{"compound": "hexagonal H3 Pu1", "space_group": "P6₃/mmc", "system": "Y_Pu, site fraction 1/6", "method": "MS1", "remark": "not the ground state", "density of states within about 0.4 eV of the Fermi level [states/eV per atom]": 0.941, "spin polarisation near the Fermi level [%]": 97.46, "net spin moment of the cell [μB]": 24.94, "largest spin moment on one atom [μB]": 4.891}
{"compound": "monoclinic Ag2 Ru1 Zn5", "space_group": "C2/m", "system": "Cu_Zn (next to 4 Ru and 8 Zn), site fraction 1/20", "method": "DFT-PBEsol", "density of states within about 0.4 eV of the Fermi level [states/eV per atom]": 0.343}